First-principles data

initially clean Al(110) with 26.7 F atoms added per nm², recoil ejection of F from the surface, one trajectory with 9.202 eV imparted along the outward normal to the topmost atom, F, held to the surface by 2 F-Al bonds, 0.90 nm² surface cell at 0 K; r2SCAN molecular dynamics; vertical rise Δz of F at 5.72 fs: 0.54 angstrom; vertical rise Δz of F at 12.21 fs: 1.07 angstrom; vertical rise Δz of F at 18.61 fs: 1.51 angstrom; vertical rise Δz of F at 27.78 fs: 2.04 angstrom; vertical rise Δz of F at 38.74 fs: 2.58 angstrom; vertical rise Δz of F at 49.13 fs: 3.02 angstrom